1. Co₃Au (space group No. 221): PBEsol DOS near E_F (about ±0.2 eV) 1.060 states/eV per atom, Fermi velocity averaged over the Fermi surface 3.450 10⁵ m/s, spin polarization ratio near the Fermi energy -74.49 %, Hill shear modulus 107.1 GPa, Young's modulus (Voigt–Reuss–Hill average) 275.3 GPa, C11 311.3 GPa
2. rock-salt NbC (space group Fm-3m): PBEsol unit-cell parameter a 4.443 Å, theoretical density 7.946 g/cc, ⟨d_NN⟩ 2.221 Å, minimum distance between any two atoms 2.221 Å; vs experimental value: a = 4.47 Å (fcc, 298 K), density 7.82 g/cm³ (cubic, 298 K)
3. BiSbSe₃ (space group No. 160), 2D slab, 2-layer-thick film: PET-OMAD-S+D3(BJ) (machine-learned potential) cleavage energy 0.7 J/m²
4. Cd₅ZnSSe₅ (space group No. 6), neutral cadmium vacancy (V_Cd) (site 5 of 5), 24-atom supercell: HSE03 (remark: doubtful: the moment doesn't fit the electron count, so bands are partly filled on this k-mesh) calculated maximum gap around the Fermi energy 1.193 eV, calculated electronic gap between occupied and empty levels 0.000 eV, M_tot per cell 1.25 μ_B, largest atomic spin magnetic moment 0.257 μ_B
5. Zn₂SSe (space group No. 160), neutral sulfur-on-selenium antisite defect (S_Se), 28-atom supercell: LDA calculated maximum gap around the Fermi energy 1.286 eV, calculated electronic gap between occupied and empty levels 1.286 eV
6. PtNiGe (space group No. 59): PBEsol volume per atom 14 Å3/atom
7. CoNiSi4 (space group C2/m), neutral Si-on-Co antisite, 36-atom cell, from the pure elements: PBE formation energy E_f 3.4 eV
8. 2H-AlP, neutral interstitial aluminum (Alᵢ), 36-atom supercell: r²SCAN largest displacement magnitude among host-lattice atoms 0.076 Å